## α-cristobalite SiO2(101) with 4.9 single silanols per nm², etch step (*O)3Si(CH3) + HF(g) → (*O)3SiF + CH4(g) (HF replacing CH3), 1.63 nm² cell
r2SCAN+rVV10 results
remark: charges from the smooth valence density
Bader charge of the reacting Si atom at the transition state: 3.20 e
Bader charge of the reacting C atom at the transition state: -0.78 e
Bader charge of the reacting F atom at the transition state: -0.80 e
Bader charge of the reacting H atom at the transition state: 0.45 e